First-principles data

1. Σ3 (111)[1-10] symmetric tilt grain boundary in fcc Cu, laterally clamped tension normal to the boundary at 0 K, bicrystal with 12 sites, least width 2.5 Å, boundary spacing 12 Å, 450 eV energy cutoff, clean bicrystal length as gauge length, tension counted positive: RPBE (remark: not fully relaxed) stress along the loading direction at 19.5% strain 12.9 GPa, stress along the loading direction at 21% strain 11.2 GPa
2. interstitial B at the Σ7 (321)[-111] symmetric tilt grain boundary in bcc W, one B atom per 0.38 nm² of boundary, pulled along its normal at 0 K with the lateral lattice held, 60-site bicrystal 5.5 Å across at its narrowest with boundaries 13 Å apart, strain counted from the clean bicrystal's length, tension positive: DFT (r2SCAN) (remark: not fully relaxed) stress along the loading direction at 16.5% strain 23.7 GPa, stress along the loading direction at 18% strain 23.6 GPa
3. the Σ7 (321)[-111] symmetric tilt grain boundary in bcc Mo, pulled along its normal at 0 K with the lateral lattice held, 30-site bicrystal 2.7 Å across at its narrowest with boundaries 13 Å apart, 450 eV cutoff, strain counted from the clean bicrystal's length, tension positive: DFT (PBEsol) stress along the loading direction at 0% strain 0.5 GPa, stress along the loading direction at 3% strain 10.1 GPa, stress along the loading direction at 6% strain 18.1 GPa, stress along the loading direction at 9% strain 24.1 GPa, stress along the loading direction at 10.5% strain 26.1 GPa, stress along the loading direction at 11.25% strain 23.4 GPa
4. Σ5 (210)[001] symmetric tilt grain boundary in fcc Al, laterally clamped tension normal to the boundary at 0 K, bicrystal with 32 sites, least width 4.0 Å, boundary spacing 15 Å, 450 eV energy cutoff, clean bicrystal length as gauge length, tension counted positive: DFT (PBEsol) stress along the loading direction at 18% strain 9.8 GPa, stress along the loading direction at 21% strain 10.2 GPa, stress along the loading direction at 24% strain 10.8 GPa, stress along the loading direction at 27% strain 11.0 GPa